First-principles data

a-Al3O3N, reaction Al-O + NH3 → Al-NH2 + H-O of one molecule with one Al-O bond, one representative scissile bond of 1.86 Å making angles of 129° and 140° at O, first shells: 5 O and 1 N around the attacked Al, 3 Al around the leaving O by rev-vdW-DF2 on r²SCAN+rVV10 geometries (remark: barely checked against measurements; a learned potential made the glass; other bonds change too; probably about 0.2 eV too low, to judge by coupled cluster on molecules; the search is unsure in glasses with a metal; includes a lasting rearrangement of the glass) -> saddle-point energy (isolated molecule + pristine glass taken as zero) 3.66 eV
a-La2Hf2O7, reaction Hf-O + NH3 → Hf-NH2 + H-O of one molecule with one Hf-O bond, minimum from a search over such bonds by r²SCAN on r²SCAN+rVV10 geometries (remark: barely checked against measurements; a learned potential made the glass; probably about 0.2 eV too low, to judge by coupled cluster on molecules; the search is unsure in glasses with a metal; the attacked bond doesn't fully break; a higher saddle may lie on the way) -> saddle-point energy (isolated molecule + pristine glass taken as zero) 1.02 eV
a-SnO2, reaction Sn-O + NH3 → Sn-NH2 + H-O of one molecule with one Sn-O bond, minimum from a search over such bonds by r²SCAN+rVV10 (remark: barely checked against measurements; a learned potential made the glass; probably about 0.2 eV too low, to judge by coupled cluster on molecules; the search is unsure in glasses with a metal; the attacked bond doesn't fully break) -> saddle-point energy (isolated molecule + pristine glass taken as zero) 0.03 eV
a-GeS2, reaction Ge-S + H2 → Ge-H + H-S of one molecule with one Ge-S bond, breaking one 2.33 Å bond, chosen for its low saddle-point energy, between an attacked Ge with 4 S ligands and a leaving S linking 3 Ge at 76° and 81° to the bond by PBE0-D3(BJ) on r²SCAN+rVV10 geometries (remark: barely checked against measurements; a learned potential made the glass; probably about 0.2 eV too low, to judge by coupled cluster on molecules; a higher saddle may lie on the way) -> saddle-point energy (isolated molecule + pristine glass taken as zero) 0.56 eV, barrier height from the molecule's lowest-energy configuration adjacent to the bond 0.64 eV
a-SiO2 with OH:Si = 1:6 (Si36O75H6 cell), reaction Si-OH + CH3OH → Si-OCH3 + H2O of one molecule with one Si-OH bond, for one reaction site picked to give a low-energy transition state, where O joining 1 H and 1 Si at 120° is displaced from Si bonded to 4 O, breaking a 1.61 Å bond by r²SCAN on r²SCAN+rVV10 geometries (remark: barely checked against measurements; the glass is a bond-switching model; probably about 0.2 eV too low, to judge by coupled cluster on molecules) -> saddle-point energy (isolated molecule + pristine glass taken as zero) 0.82 eV, barrier height from the molecule's lowest-energy configuration adjacent to the bond 0.92 eV
a-InGaZnO4, reaction Ga-O + NH3 → Ga-NH2 + H-O of one molecule with one Ga-O bond, one site chosen for a low-lying TS, bond length 1.91 Å, attacked Ga neighbors: 5 O, leaving O neighbors: 2 Ga + 1 In, angles to the bond: 104°, 105° by r²SCAN+rVV10 (remark: barely checked against measurements; a learned potential made the glass; other bonds change too; probably about 0.2 eV too low, to judge by coupled cluster on molecules; the search is unsure in glasses with a metal) -> saddle-point energy (isolated molecule + pristine glass taken as zero) 0.17 eV
amorphous GeSe, reaction Ge-Se + NH3 → Ge-NH2 + H-Se of one molecule with one Ge-Se bond, at one 2.5 Å bond picked for a low transition state, with the attacked Ge bonded to 2 Se, and the leaving Se to 2 Ge at an angle of 93° to the bond by PBE0-D3(BJ) on r²SCAN+rVV10 geometries (remark: barely checked against measurements; a learned potential made the glass; probably about 0.2 eV too low, to judge by coupled cluster on molecules; the attacked bond doesn't fully break) -> saddle-point energy (isolated molecule + pristine glass taken as zero) 1.25 eV, barrier height from the molecule's lowest-energy configuration adjacent to the bond 1.90 eV
a-Si:H with 10 at.% H (H12Si108 model), reaction Si-H + HCl → Si-Cl + H2 of one molecule with one Si-H bond, typical-bond average, N = 3 by r²SCAN on r²SCAN+rVV10 geometries (remark: barely checked against measurements; a learned potential made the glass; some cells of the glass have a lower form; probably about 0.2 eV too low, to judge by coupled cluster on molecules) -> saddle-point energy (isolated molecule + pristine glass taken as zero) 1.59 eV
normal-density amorphous SiO2 generated by bond switching, reaction Si-O + HBr → Si-Br + H-O of one molecule with one Si-O bond, local geometry of one site selected for a low transition state: Si–O 1.64 Å, Si–O–Si 113°, 4 O nearest neighbours at the attacked Si, 2 Si at the leaving O by PBE0-D3(BJ) on r²SCAN+rVV10 geometries (remark: barely checked against measurements; the glass is a bond-switching model; probably about 0.2 eV too low, to judge by coupled cluster on molecules; the highest of 2 saddles) -> saddle-point energy (isolated molecule + pristine glass taken as zero) 0.60 eV, barrier height from the molecule's lowest-energy configuration adjacent to the bond 0.86 eV
hydrogenated amorphous SiCN with 21 atomic percent hydrogen (simulated as Si46N32C26H28), reaction Si-C + H2 → Si-H + H-C of one molecule with one Si-C bond, one bond selected for low ETS, r = 2.09 Å, θ(Si–C–X) = 101°/111°/129°, nearest neighbors of attacked Si: 2 N and 2 C, of leaving C: 1 H and 3 Si by PBE0-D3(BJ) on r²SCAN+rVV10 geometries (remark: barely checked against measurements; the glass is a bond-switching model; other bonds change too; this glass's gap and easiest reactions may be those of defects; probably about 0.2 eV too low, to judge by coupled cluster on molecules) -> saddle-point energy (isolated molecule + pristine glass taken as zero) 1.40 eV, barrier height from the molecule's lowest-energy configuration adjacent to the bond 0.74 eV
In2O3(111) (bixbyite, Ia-3, fluorinated surface, 3.4 F/nm²), ligand transfer F* + AlCl(CH3)2 → CH3* + AlFCl(CH3), which hands CH3 to a top In atom (originally bonded to 3 O and 3 F; already with 2 CH3 in place of as many F; already 2.7 Å from its original site), cell area 1.78 nm² by RPBE//r²SCAN+rVV10 (remark: r2SCAN+rVV10 missed its lab check on barriers; the barrier may be largely the molecule's release from another site) -> energy of the TS referenced to the separated reactants 0.12 eV
θ-TaN(0001), with a full layer of NH in the places of the next N, reaction N-Ta(NtBu)(NEt2)2* + NH2 → N-Ta(NtBu)(NEt2)(NEtCHMe)* + NH3 (hydrogen abstraction by a radical; following N-H* + Ta(NtBu)(NEt2)3 → N-Ta(NtBu)(NEt2)2* + HNEt2; the grafted Ta is bonded to one N of the surface), 0.89 nm² cell by RPBE//r²SCAN+rVV10 (remark: not checked against measurements; a structure isn't fully relaxed; its electronic state is in doubt) -> apparent barrier referenced to separated reactants -0.04 eV
amorphous As2Se3, reaction As-Se + HCl → As-Cl + H-Se of one molecule with one As-Se bond, lowest found in a search over such bonds by r²SCAN on r²SCAN+rVV10 geometries (remark: barely checked against measurements; a learned potential made the glass; probably about 0.2 eV too low, to judge by coupled cluster on molecules; the attacked bond doesn't fully break) -> saddle-point energy (isolated molecule + pristine glass taken as zero) 0.59 eV
amorphous Ga2O3, reaction Ga-O + H2S → Ga-SH + H-O of one molecule with one Ga-O bond, mean over 2 typical bonds by r²SCAN+rVV10 (remark: barely checked against measurements; a learned potential made the glass; probably about 0.2 eV too low, to judge by coupled cluster on molecules; the search is unsure in glasses with a metal; many such bonds gave no path; the molecule may have easier ways to react; at some sites the attacked bond doesn't fully break) -> saddle-point energy (isolated molecule + pristine glass taken as zero) 2.29 eV
diamond (111) face with all other surface sites capped by H atoms, reaction NH3(g) → NH2* + H* (dissociative adsorption) at two neighbouring top atoms (bare C and bare C), surface supercell of 0.88 nm² by rev-vdW-DF2//r²SCAN+rVV10 (remark: r2SCAN+rVV10 missed its lab check on barriers; a spin crossing wasn't calculated; a structure isn't fully relaxed; its electronic state is in doubt) -> apparent barrier referenced to separated reactants 0.19 eV
amorphous ZrO2, reaction Zr-O + CH3OH → Zr-OCH3 + H-O of one molecule with one Zr-O bond, at one 2.18 Å bond picked for a low product, with the attacked Zr bonded to 6 O, and the leaving O to 4 Zr at angles of 100°, 103° and 106° to the bond by PBE0-D3(BJ) on r²SCAN+rVV10 geometries (remark: barely checked against measurements; a learned potential made the glass; other bonds change too; probably about 0.2 eV too low, to judge by coupled cluster on molecules; the search is unsure in glasses with a metal; the attacked bond doesn't fully break) -> saddle-point energy (isolated molecule + pristine glass taken as zero) 1.81 eV, barrier height from the molecule's lowest-energy configuration adjacent to the bond 1.43 eV
Si(111) with one F on each top Si atom, etch step (*Si)SiF3 + Br(g) → *Si• + SiBrF3(g) (Br• breaking the last Si-Si back bond; once the site has reacted with 2 F2), cell area 1.15 nm² by HSE06-D3(BJ)//r²SCAN+rVV10 (remark: this method missed its lab check on barriers; an adsorbed atom starts beneath the surface; its electronic state is in doubt; semilocal DFT tends to lower or remove radicals' barriers; without the halogen atom's spin-orbit coupling) -> energy of the TS referenced to the separated reactants 0.38 eV
amorphous fluorinated silicon oxide (SiOF) with 7 at.% fluorine (simulation cell Si36F8O68), reaction Si-O + HBr → Si-Br + H-O of one molecule with one Si-O bond, attack on Si bonded to 1 F and 3 O, at one 1.62 Å bond chosen for a low-energy TS, the leaving O linking 2 Si at 133° by rev-vdW-DF2 on r²SCAN+rVV10 geometries (remark: barely checked against measurements; the glass is a bond-switching model; probably about 0.2 eV too low, to judge by coupled cluster on molecules) -> saddle-point energy (isolated molecule + pristine glass taken as zero) 0.88 eV, barrier height from the molecule's lowest-energy configuration adjacent to the bond 1.22 eV
a-La2Si2O7, reaction La-O + H2 → La-H + H-O of one molecule with one La-O bond, at a representative 2.64 Å La–O bond, with the attacked La coordinated by 8 O, and the leaving O by 1 Si and 3 La at 94°, 98° and 113° to that bond by rev-vdW-DF2 on r²SCAN+rVV10 geometries (remark: barely checked against measurements; a learned potential made the glass; other bonds change too; probably about 0.2 eV too low, to judge by coupled cluster on molecules; the search is unsure in glasses with a metal; the attacked bond doesn't fully break) -> saddle-point energy (isolated molecule + pristine glass taken as zero) 2.13 eV, barrier height from the molecule's lowest-energy configuration adjacent to the bond 2.03 eV
hydroxylated monoclinic HfO2(-111) surface bearing 2.3 terminal OH and 2.3 bridging OH per nm², reaction O-H* + NbF5 → O-NbF4* + HF (first ligand exchange), simulation cell of area 1.31 nm² by HSE06-D3(BJ)//r²SCAN+rVV10 (remark: r2SCAN+rVV10 missed its lab check on barriers) -> E(TS) − E(separated reactants) -2.50 eV, reverse activation barrier Ea,r with respect to the adsorbed products 0.03 eV
amorphous SiOCN with 11% H (modelled as Si40O40N18C10H14), reaction Si-C + HCl → Si-Cl + H-C of one molecule with one Si-C bond, at one 1.98 Å bond picked for a low product, with the attacked Si bonded to 2 O, 1 N and 1 C, and the leaving C to 2 H and 2 Si at angles of 97°, 109° and 140° to the bond by r²SCAN on r²SCAN+rVV10 geometries (remark: barely checked against measurements; the glass is a bond-switching model; other bonds change too; probably about 0.2 eV too low, to judge by coupled cluster on molecules) -> saddle-point energy (isolated molecule + pristine glass taken as zero) 1.58 eV, barrier height from the molecule's lowest-energy configuration adjacent to the bond 1.88 eV
amorphous SiOₓ with x = 1.75 (modelled as Si40O70), reaction Si-O + H2 → Si-H + H-O of one molecule with one Si-O bond, at one 1.65 Å bond picked for a low transition state, with the attacked Si bonded to 2 O and 2 Si, and the leaving O to 2 Si at an angle of 146° to the bond by r²SCAN on r²SCAN+rVV10 geometries (remark: barely checked against measurements; the glass is a bond-switching model; probably about 0.2 eV too low, to judge by coupled cluster on molecules) -> saddle-point energy (isolated molecule + pristine glass taken as zero) 1.91 eV, barrier height from the molecule's lowest-energy configuration adjacent to the bond 1.92 eV
(2×1)-reconstructed Ge(100) carrying one Br on every dimer atom, etch step (*Ge)2GeBr2 + Br(g) → (*Ge)GeBr3 + *Ge• (Br• breaking the Ge-Ge back bond; once the site has reacted with 1 Br2), cell area 1.28 nm² by HSE06-D3(BJ)//r²SCAN+rVV10 with a ωB97M-V cluster correction (remark: r2SCAN+rVV10 missed its lab check on barriers; includes the strain of a crowded layer; its electronic state is in doubt; one ligand starts as a bridge to another atom; other bonds change too; semilocal DFT tends to lower or remove radicals' barriers; without the halogen atom's spin-orbit coupling) -> energy of the TS referenced to the separated reactants 0.30 eV
single MoS2 layer, etch step O3(g) → O (on 1 S) + O2 (near the surface, with no covalent bond to it) (O3 breaking its O-O bond), cell area 1.40 nm² by HSE06-D3(BJ)//r²SCAN+rVV10 (remark: not checked against measurements; a spin crossing wasn't calculated) -> energy of the TS referenced to the separated reactants 0.69 eV
SiN:H (Si-rich, amorphous, H content 13 at.%, model Si52N56H16), reaction Si-H + NH3 → Si-NH2 + H2 of one molecule with one Si-H bond, at one 1.48 Å bond picked as typical, with the attacked Si bonded to H at 1.48, N at 1.75, N at 1.76 and Si at 2.25 Å, and the leaving H to 1 Si by rev-vdW-DF2 on r²SCAN+rVV10 geometries (remark: barely checked against measurements; the glass is a bond-switching model; probably about 0.2 eV too low, to judge by coupled cluster on molecules) -> saddle-point energy (isolated molecule + pristine glass taken as zero) 1.36 eV, barrier height from the molecule's lowest-energy configuration adjacent to the bond 1.68 eV
non-crystalline silicon oxycarbide containing 9 atom % C but no H (simulation cell Si42C10O64), reaction Si-C + H2S → Si-SH + H-C of one molecule with one Si-C bond, typical-bond average, N = 3 by r²SCAN+rVV10 (remark: barely checked against measurements; the glass is a bond-switching model; probably about 0.2 eV too low, to judge by coupled cluster on molecules; many such bonds gave no path) -> saddle-point energy (isolated molecule + pristine glass taken as zero) 2.69 eV, barrier height from the molecule's lowest-energy configuration adjacent to the bond 3.13 eV
organosilicate glass (SiCOH) with CH2 as a quarter of its bridges (modelled as Si32C16O48H32), reaction Si-C + H2S → Si-SH + H-C of one molecule with one Si-C bond, at one 1.84 Å bond picked as typical, with the attacked Si bonded to 3 O and 1 C, and the leaving C to 2 H and 2 Si at angles of 110°, 110° and 110° to the bond by PBE0-D3(BJ) on r²SCAN+rVV10 geometries (remark: barely checked against measurements; the glass is a bond-switching model; other bonds change too; probably about 0.2 eV too low, to judge by coupled cluster on molecules) -> saddle-point energy (isolated molecule + pristine glass taken as zero) 2.62 eV, barrier height from the molecule's lowest-energy configuration adjacent to the bond 3.13 eV
a-Hf2Si2O5N2, reaction Hf-O + H2 → Hf-H + H-O of one molecule with one Hf-O bond, at one 2.11 Å bond picked for a low product, with the attacked Hf bonded to 4 O and 2 N, and the leaving O to 3 Hf at angles of 91° and 122° to the bond by PBE0-D3(BJ) on r²SCAN+rVV10 geometries (remark: barely checked against measurements; a learned potential made the glass; probably about 0.2 eV too low, to judge by coupled cluster on molecules; the search is unsure in glasses with a metal) -> saddle-point energy (isolated molecule + pristine glass taken as zero) 1.27 eV, barrier height from the molecule's lowest-energy configuration adjacent to the bond 0.50 eV
a-GeO2, reaction Ge-O + CH3OH → Ge-OCH3 + H-O of one molecule with one Ge-O bond, for one representative 1.74 Å Ge–O bond, attacked Ge coordinated by 4 O, leaving O by 2 Ge, Ge–O–Ge angle 126° by r²SCAN+rVV10 (remark: barely checked against measurements; a learned potential made the glass; probably about 0.2 eV too low, to judge by coupled cluster on molecules; the highest of 2 saddles) -> saddle-point energy (isolated molecule + pristine glass taken as zero) 0.79 eV
a-CaMgSi2O6, reaction Si-O + NH3 → Si-NH2 + H-O of one molecule with one Si-O bond, local geometry of one site selected for a low transition state: Si–O 1.7 Å, Si–O–Si 126°, 5 O nearest neighbours at the attacked Si, 2 Si at the leaving O by PBE0-D3(BJ) on r²SCAN+rVV10 geometries (remark: barely checked against measurements; a learned potential made the glass; other bonds change too; probably about 0.2 eV too low, to judge by coupled cluster on molecules; the search is unsure in glasses with a metal) -> saddle-point energy (isolated molecule + pristine glass taken as zero) 1.06 eV
p-OSG (SiCOH) with 2 CH3 per 3 Si (cell composition Si27C18O45H54), reaction Si-O + H2S → Si-SH + H-O of one molecule with one Si-O bond, site selected for a low-energy activated complex, Si–O distance 1.63 Å, first shell of 3 O and 1 C for the attacked Si and 2 Si for the leaving O, Si–O–Si = 144° by PBE0-D3(BJ) on r²SCAN+rVV10 geometries (remark: barely checked against measurements; the glass is a bond-switching model; probably about 0.2 eV too low, to judge by coupled cluster on molecules) -> saddle-point energy (isolated molecule + pristine glass taken as zero) 1.43 eV, barrier height from the molecule's lowest-energy configuration adjacent to the bond 1.69 eV
a-GeSe2, reaction Se-Se + HCl → Se-Cl + H-Se of one molecule with one Se-Se bond, minimum from a search over such bonds by PBE0-D3(BJ) on r²SCAN+rVV10 geometries (remark: barely checked against measurements; a learned potential made the glass; probably about 0.2 eV too low, to judge by coupled cluster on molecules; the attacked bond doesn't fully break) -> saddle-point energy (isolated molecule + pristine glass taken as zero) 1.09 eV